First-principles data

Calculations on Mg3Cu4Al (I4/mmm) with DFT (PBEsol) yield a bulk modulus of 87 GPa. Calculations on cubic SiC2N4 (Pn-3m) (biaxially strained by +2% in the (001) plane) with DFT (PBEsol) yield an energy relative to the unstrained cell of -0.185 meV/atom and a mean in-plane stress, positive in tension of -0.152 GPa. With DFT (r2SCAN), we obtain for monoclinic AlGa5N2Sb4 (C2) a calculated band gap of 0.0 eV. Calculations on tetragonal InZn2Sb2 (I4/mmm) (biaxially strained by +1.2% in the (110) plane) with LDA (VWN) yield a density of states within about 0.2 eV of the Fermi level of 0.323 states/eV per atom.